Calculated properties

Calculations on ordered Sn0.75Ge0.25 (space group I-42d) with AM05 yield a formation energy from the elements of 0.06 eV/atom. Calculations on Ba2IrCrO6 (space group Fm-3m) with PBE+U yield a formation energy from the elements of -2.33 eV/atom. With AM05, we obtain for Ru3MoN2 (space group P3m1) a formation energy from the elements of 0.34 eV/atom. Calculations on NiAg5In4 (space group C2/m) with DFT (PBEsol) yield a formation energy from the elements of 0.02 eV/atom. Calculations on CaGdPTe (space group R3m) with DFT (r2SCAN) yield a formation energy from the elements of -1.75 eV/atom. Calculations on Ge2Al2S5 (space group P-3m1) with DFT (r2SCAN) (remark: doubtful: it includes the strain energy of another functional's geometry) yield a formation energy from the elements of -0.68 eV/atom. With DFT (r2SCAN), we obtain for In6MoO12 (space group R-3) a formation energy from the elements of -1.88 eV/atom. Calculations on IrRh6Cd (space group P4/mmm) with PET-OMAD-S (machine-learned potential) yield a formation energy from the elements of 0.01 eV/atom.